crystal & symmetry & system & functional & energy relative to the unstrained cell [meV/atom] & uniaxial stress, positive in tension [GPa] \\
\hline
Al$_6$GaP$_7$ & R3m & +1% uniaxial strain along [1-100] & GGA-PBEsol & 0.779 & 1.252 \\